* MgPb2Sn2S5 [R3m], P substituting for S (site 3 of 5), 1 of 15 replaced: DFT-HSE06 theoretical HOMO-LUMO energy gap ΔEHL 0.000 eV